| Compound | Symmetry | System | Functional | Remark | Result |
|---|---|---|---|---|---|
| Be2Zn2Te3S | Cm | - | BEEF-vdW | - | formation energy per atom -0.4 eV atom⁻¹ |
| holmium arsenate (HoAsO4) | I41/amd | - | r²SCAN | - | net magnetic moment μ 0.7 Bohr magnetons per atom |
| Ta2NiS4 | P-3m1 | sheet, 2-layer | r2SCAN+rVV10 | - | electronic density of states near the Fermi level (within about 0.2 eV) 0.362 states/eV per atom; spin polarisation in the vicinity of the Fermi level -16.75 % |
| Pt6AuCu5 | Immm | - | PBEsol | - | volume 14 Å³ per atom |
| CsLu2Br7 | Cmmm | - | HSE06 | - | theoretical bandgap energy 4.3 eV |
| Ga6Ge5 | R-3c | Al substituting for Ga, 1 in 36 | PBEsol | - | theoretical highest occupied to lowest unoccupied eigenvalue gap 0.000 eV |
| Au | Fm-3m | - | SOGGA | - | electronic density of states near the Fermi level (within about 0.4 eV) 0.289 states/eV per atom |
| (11-20)-oriented CuAlF6 surface | R-3 | film thickness 4.8 Å | vdW-DF2 | - | maximum local spin moment 0.000 μ_B |
| HfZrTiS6 | - | sheet | r²SCAN | - | ionization potential 6.6 eV |
| Ti3Co2RuSi3 | Amm2 | - | r²SCAN | - | formation energy per atom -0.8 eV atom⁻¹ |
| (010)-oriented InGaS2 surface | P21/m | film thickness 9.2 Å | r²SCAN | - | surface energy σ 0.3 J/m² |
| Sr2MnS2F2 | P-4m2 | Mn-site Fe, 1 in every 4 substituted | HSE06 | - | theoretical highest occupied to lowest unoccupied eigenvalue gap 2.855 eV; total magnetization of the cell 1 μ_B; maximum local spin moment 4.373 μ_B |
| Ti3NbC2N2 | R3m | - | HSE06 | - | theoretical bandgap energy 0.0 eV |
| (110)-oriented Ba2SrSeO6 surface | Fm-3m | film thickness 8.8 Å | BLYP | - | theoretical bandgap energy 1.8 eV |
| TaWMo4P6 | P1 | neutral Mo vacancy defect (site 4 of 4), 36-site supercell | r²SCAN | - | average outward movement of the atoms coordinating the defect site -0.043 angstrom; largest host-atom relaxation distance 0.061 angstrom |
| Ba2Ca2ZnCd | Pm | - | PET-OMAD-S (machine-learned potential) | - | alloy formation enthalpy from the Cmcm parent compounds BaCaZn and BaCaCd 4.817 meV/atom |
| Bi2Se2Te | - | Se-site S (3-fold site) in a sheet, dopant: S, 25% | sX-LDA | doubtful | electron affinity χ 4.7 eV |
| Mo4CoGaSe8 | F-43m | - | HSE06 | - | maximum local spin moment 1.783 μ_B |
| VPtSe4 | C2/m | sheet, 1-layer-thick film | r2SCAN+D3(BJ) | doubtful: the cells may differ in a second way, such as a distortion that only some of them made, so their differences needn't come from the stated change | ionization potential 5.4 eV |
| HfPdZn4 | P4/mmm | neutral Pd-on-Zn antisite (8-fold site), 24-atom cell, μi = μi(pure element) | HSE06 | doubtful: it includes the strain energy of another functional's geometry | ΔEf -0.5 eV |
| In2Al3P2Sb3 | Cm | neutral In vacancy defect (next to 4 P), 30-atom cell, μi = μi(pure element) | r²SCAN | - | ΔEf 4.1 eV |
| BiSb5SeTe8 | P1 | neutral Te vacancy defect (site 3 of 8), 30-site supercell | GW (G₀W₀@r2SCAN) | - | theoretical largest energy gap near the Fermi level 0.499 eV; theoretical highest occupied to lowest unoccupied eigenvalue gap 0.499 eV |
| L12 Fe3Ga | - | Ga-site Ir, 1 in every 8 substituted | MS-PBEl | - | electronic density of states near the Fermi level (within about 0.4 eV) 0.625 states/eV per atom; spin polarisation in the vicinity of the Fermi level -31.25 %; total magnetization of the cell 58.63 μ_B; maximum local spin moment 2.507 μ_B |
| MgZn5Se2Te4 | P3m1 | neutral Se-on-Te antisite (site 4 of 4), 36-site supercell | r2SCAN0 | - | theoretical largest energy gap near the Fermi level 2.677 eV; theoretical highest occupied to lowest unoccupied eigenvalue gap 2.677 eV |
| eta2-AlCu | C2/m | Ga substituting for Cu (site 2 of 3), 20% Ga | HSEsol | - | electronic density of states near the Fermi level (within about 0.4 eV) 0.236 states/eV per atom |
| Ga5AlN6 | C222 | neutral Ga vacancy defect (site 1 of 3), 24-site supercell | mBJ | doubtful: the cell, or its vacuum, may be too small for this result | total magnetization of the cell 1 μ_B; maximum local spin moment 0.437 μ_B |
| Cd2Zn3STe4 | R3m | - | Stillinger-Weber (force field) | - | incompressibility 52 GPa |
| NaAuO2 | P21/m | neutral O interstitial, 32-atom cell, from the pure elements | SCAN | doubtful: it includes the strain energy of another functional's geometry | ΔEf 0.9 eV |
| (0001)-oriented Ir2Pt surface | P-3m1 | film thickness 20.0 Å | HSE06 | - | work function Φ 5.7 eV |
| Ru2IrCo | P-6m2 | - | PBEsol | - | electronic density of states near the Fermi level (within about 0.2 eV) 1.000 states/eV per atom; spin polarisation in the vicinity of the Fermi level -1.64 %; Hill shear modulus 167.1 GPa; Young's modulus (Voigt–Reuss–Hill average) 428.5 GPa; elastic stiffness constant C11 589.2 GPa; elastic stiffness constant C12 206.3 GPa |
| mitrofanovite Pt3Te4 | - | Pt-site Zr (next to 3 Pt and 3 Te), 1 in every 12 substituted | PET-MAD-S 1.6 (machine-learned potential) | - | substitutional energy -1.2 eV |
| hafnium germanate (HfGeO4) | P21212 | - | LDA | doubtful: it includes the strain energy of another functional's geometry | formation energy per atom -2.9 eV atom⁻¹ |